Calculated properties

| Formula | Symmetry | Case | Theory | Remark | Substitution energy [eV] |
|---|---|---|---|---|---|
| InGa₃S₄ | P3m1, No. 156 | arsenic incorporated on the sulfur sublattice (site 2 of 4), 1 in 16 | vdW-DF-cx | doubtful: it includes the strain energy of another functional's geometry | 2.24 |
| LiPd2Sn | Fm-3m | Fe substituting for Pd, 1 in 16 | DFT-PBE | - | 1.60 |
| PbSnSe2Te | R3m | Br substituting for Te, 1 in 7 | PET-OMAD-S (machine-learned potential) | doubtful: it includes the strain energy of another functional's geometry | -1.19 |
| GaP (gallium(III) phosphide) | P3m1, No. 156 | mercury incorporated on the gallium sublattice, 1 in 18 | DFT-PBEsol | doubtful | 1.79 |
| SrSiO3 | Pm-3m | Sb substituting for Si, 1 in 8 | PBEsol+D3(BJ) | doubtful: it includes the strain energy of another functional's geometry | 6.86 |
| InB₂PAs₂ | P3m1, No. 156 | carbon incorporated on the boron sublattice (next to 4 As), 1 in 8 | DFT-PBEsol | - | 2.70 |
| WZrSeTe₃ | P3m1, No. 156 | niobium incorporated on the zirconium sublattice, 1 in 4 | rev-vdW-DF2 | - | 1.12 |
| NaLaScNbO6 | C2/m | Ba substituting for La, 1 in 4 | DFT-PBE | doubtful: it includes the strain energy of another functional's geometry | 3.69 |
| Ti₄Ge₃Si₅ | C2, No. 5 | antimony incorporated on the germanium sublattice (site 2 of 3), 1 in 9 | DFT-PBEsol | - | 0.75 |
| Zn₅S₃Se₂ | I-4m2, No. 119 | gallium incorporated on the zinc sublattice (next to 4 S), 1 in 25 | PBEsol+D3(BJ) | doubtful: it includes the strain energy of another functional's geometry | 1.36 |
| HfZr2TiSi4 | Pm | Mo substituting for Zr (site 1 of 2), 1 in 8 | DFT-r2SCAN | doubtful: it includes the strain energy of another functional's geometry | 1.64 |
| SnGeO₄ | Cmmm, No. 65 | vanadium incorporated on the tin sublattice, 1 in 4 | DFT-PBEsol | doubtful | -1.70 |
| SnGe₃ | P3m1, No. 156 | phosphorus incorporated on the germanium sublattice (site 3 of 9), 1 in 27 | WC | doubtful: it includes the strain energy of another functional's geometry | 0.61 |
| ScNi₂ | Fd-3m, No. 227 | tantalum incorporated on the scandium sublattice, 1 in 8 | optB88-vdW | doubtful: it includes the strain energy of another functional's geometry | 1.22 |
| GaAlAs₂ | P3m1, No. 156 | mercury incorporated on the gallium sublattice (site 3 of 3), 1 in 9 | MACE-MPA-0+D3(BJ) (machine-learned potential) | - | 1.50 |
| rutile vanadium dioxide | P4₂/mnm, No. 136 | chlorine incorporated on the oxygen sublattice, 1 in 16 | PBE+rVV10L | doubtful: it includes the strain energy of another functional's geometry | 2.42 |
| wurtzite cadmium sulphide | P6₃mc, No. 186 | aluminum incorporated on the cadmium sublattice, 1 in 18 | PET-MAD-S 1.6 (machine-learned potential) | - | -0.87 |
| Sn2S3Se | P2/m | Bi substituting for Se, 1 in 4 | RPBE+D3 | doubtful: it includes the strain energy of another functional's geometry | 1.41 |
| Sc4InN5 | C2/m | O substituting for N (next to 2 In and 4 Sc), 1 in 15 | optB88-vdW | doubtful: it includes the strain energy of another functional's geometry | -2.60 |
| Sn₂CdSeTe₂ | P3m1, No. 156 | chlorine incorporated on the selenium sublattice, 1 in 4 | DFT-PBEsol | - | -0.24 |
| Cd₂HgTe₃ | Pm, No. 6 | indium incorporated on the cadmium sublattice (site 4 of 4), 1 in 8 | WC | doubtful: it includes the strain energy of another functional's geometry | 0.68 |
| SrSnF₄ | R-3m, No. 166 | oxygen incorporated on the fluorine sublattice (next to 3 Sn and 1 Sr), 1 in 16 | DFT-PBEsol | doubtful | 2.61 |
| ZrTa2C3 | P-3m1 | Ti substituting for Zr, 1 in 4 | r²SCAN+rVV10 | - | 0.23 |
| GeSi₇ | Amm2, No. 38 | gallium incorporated on the germanium sublattice, 1 in 4 | DFT (LDA) | doubtful: it includes the strain energy of another functional's geometry | 0.61 |
| TaS₂ (tantalum(IV) sulfide) | R-3m, No. 166 | iodine incorporated on the sulfur sublattice (site 2 of 2), 1 in 16 | DFT (LDA) | doubtful: it includes the strain energy of another functional's geometry | 1.00 |
| Cd₃ZnS₄ | P3m1, No. 156 | gallium incorporated on the zinc sublattice, under -2.4% of biaxial strain in the (0001) plane (on the ordered crystal's own axes), 1 in 4 | SevenNet-l3i5+D3(BJ) (machine-learned potential) | - | 0.28 |
| TiMo2NbS8 | P3m1 | Sb substituting for Mo (site 2 of 2), 1 in 6 | SevenNet-l3i5 (machine-learned potential) | doubtful: it includes the strain energy of another functional's geometry | 3.66 |
| In₃AsSb₂ | P3m1, No. 156 | lead incorporated on the indium sublattice (next to 1 As and 3 Sb), 1 in 12 | MACE-MPA-0 (machine-learned potential) | - | 0.74 |
| Mg3Pb3S5Se | P3m1 | Ga substituting for Pb (site 3 of 3), 1 in 12 | vdW-DF2 | doubtful: it includes the strain energy of another functional's geometry | 0.86 |
| WSTe | P-6m2, No. 187 | antimony incorporated on the tellurium sublattice, 1 in 8 | PBE+D3(BJ) | doubtful | 0.81 |
| CuAlSiSe₄ | C2, No. 5 | silver incorporated on the copper sublattice, 1 in 6 | DFT-r2SCAN | - | 0.37 |
| Al₅P₄As | R3m, No. 160 | selenium incorporated on the arsenic sublattice, 1 in 4 | DFT (LDA) | - | 0.08 |